Q: What does r²SCAN give for a (11-26)-oriented ilmenite-type MgGeO3 surface (R-3, No. 148)?
A: The surface energy γ is 1.4 J m⁻².

Task: estimate the r²SCAN result for Ti3Ga2N2 (P-3m1, No. 164).
Answer: shear elastic modulus 98 GPa and Young's modulus 245 GPa

Q: What does r2SCAN+rVV10 give for Sr2NiO3 (Immm, No. 71)?
A: The formation energy from the elements is -2.5 eV atom⁻¹.

Task: estimate the r²SCAN result for Co2GeSi3 (R-3m, No. 166).
Answer: calculated band-gap energy 0.0 eV